DFT results

Calculations on the (103) surface of Hf2Pd [I4/mmm] with r²SCAN+rVV10 yield a surface energy of 2.02 J/m².